HSE06 run on N_O in amorphous In-Ga oxide (In:Ga = 2:1), on the site of a host O formerly bound to In (2.08 Å), In (2.14 Å), In (2.15 Å) and In (2.40 Å) (remark: a learned potential made the glass; not checked against measurements, and a related check on crystals missed; one site in one model) finished: (+/-) charge transition level above the VBM = 1.63 eV